formula & symmetry & system & functional & result \\
\hline
WNbCSi & #160 & - & rSCAN & density of states within about 0.2 eV of the Fermi level 0.747 states/eV per atom; mean Fermi velocity 4.031 10⁵ m/s \\
Pt4SiGe3 & #6 & +1% (010) biaxial strain & PW91 & density of states within about 0.2 eV of the Fermi level 0.245 states/eV per atom \\
InVS2Se2 & #156 & lattice fixed to that of BiVS2Se2 & PBE+D3(BJ) & density of states within about 0.2 eV of the Fermi level 0.535 states/eV per atom; spin polarisation near the Fermi level -17.58 %; largest spin moment on one atom 0.826 μB \\
BaSrRu2O6 & #38 & uniaxially strained by +1% along [001] & PW91 & density of states within about 0.2 eV of the Fermi level 0.656 states/eV per atom \\
epsilon-Ag3Sn & - & ε_biax = +4.5% in the (010) plane, all other strains zero & PBE & density of states within about 0.2 eV of the Fermi level 0.295 states/eV per atom; mean in-plane stress, positive in tension 6.567 GPa \\
MoTaNbC3 & P3m1 & - & r²SCAN & density of states within about 0.2 eV of the Fermi level 0.458 states/eV per atom \\
SnCuPF & P4/mmm & +4.5% shear strain between [001] and [100] & PBEsol & density of states within about 0.2 eV of the Fermi level 0.141 states/eV per atom; energy relative to the unstrained cell 2.175 meV/atom; shear stress 0.908 GPa \\
WReS3Se & #156 & lattice fixed to that of TiReS3Se & LDA & density of states within about 0.2 eV of the Fermi level 0.460 states/eV per atom \\